First-principles data

an O vacancy with added N near the interface of amorphous SiO2 on amorphous InGaZnO4 (model 2), 0.5 Å into the amorphous SiO2 from interface 2 by DFT-HSE06 (remark: one site in one model; shallow levels aren't counted; the passivant doesn't stay bonded at the defect; includes a wider rearrangement of the stack; a more oxidized form may be more stable) => stable charge with the Fermi level at the VBM of amorphous InGaZnO4 5 e
Al-decorated O vacancy (2 adjacent Hf replaced with 2 Al) in the vicinity of the a-HfO2-on-a-InGaZnO4 interface, 0.0 Å into the amorphous HfO2 from interface 1 by DFT-HSE06 (remark: one site in one model; shallow levels aren't counted; the defect moves or rebonds away from this site; includes a wider rearrangement of the stack) => stable charge with the Fermi level at the VBM of amorphous InGaZnO4 2 e, stable charge with the Fermi level at the CBM of amorphous InGaZnO4 0.00 e